Computed values

## rutile SnO2 [No. 136]
HSE06 with spin-orbit coupling where it matters, at 300 K results
density of states effective mass for electrons mde with the HSE06 hybrid functional: 0.23 mₑ

## PrTi6Sb7O24 [No. 1]
HSE06 with spin-orbit coupling where it matters, at 300 K results
remark: without spin-orbit coupling
density of states effective mass for electrons mde with the HSE06 hybrid functional: 2.66 mₑ

## BaO3 [No. 41]
HSE06 with spin-orbit coupling where it matters, at 300 K results
density of states effective mass for electrons mde with the HSE06 hybrid functional: 1.16 mₑ

## La2ZnPdO6 [No. 14]
HSE06 with spin-orbit coupling where it matters, at 300 K results
density of states effective mass for electrons mde with the HSE06 hybrid functional: 2.00 mₑ

## Hg2Nb2O7 pyrochlore
HSE06 with spin-orbit coupling where it matters, at 300 K results
density of states effective mass for electrons mde with the HSE06 hybrid functional: 0.29 mₑ

## Zn3WN4 [No. 31]
HSE06 with spin-orbit coupling where it matters, at 300 K results
density of states effective mass for electrons mde with the HSE06 hybrid functional: 0.97 mₑ

## BaSn3O4 [No. 190]
HSE06 with spin-orbit coupling where it matters, at 300 K results
density of states effective mass for electrons mde with the HSE06 hybrid functional: 0.59 mₑ

## Nd2ZnPtO6 [No. 14]
HSE06 with spin-orbit coupling where it matters, at 300 K results
remark: without spin-orbit coupling
density of states effective mass for electrons mde with the HSE06 hybrid functional: 1.99 mₑ

## Sr3PdSb2 [No. 62], carriers: electrons
HSE06 with spin-orbit coupling where it matters, at 300 K results
density of states effective mass for electrons mde with the HSE06 hybrid functional: 1.09 mₑ

## HfSnO4 [No. 65]
HSE06 with spin-orbit coupling where it matters, at 300 K results
density of states effective mass for electrons mde with the HSE06 hybrid functional: 0.36 mₑ

## Ca2Sn3O8 [No. 12]
HSE06 with spin-orbit coupling where it matters, at 300 K results
density of states effective mass for electrons mde with the HSE06 hybrid functional: 0.38 mₑ

## BaNdGaO4 [No. 19]
HSE06 with spin-orbit coupling where it matters, at 300 K results
remark: without spin-orbit coupling
density of states effective mass for electrons mde with the HSE06 hybrid functional: 0.52 mₑ